DFT results

DFT-r2SCAN run on Sc4FeSe in Pnma finished: shear modulus of elasticity = 30 GPa, Young's modulus = 77 GPa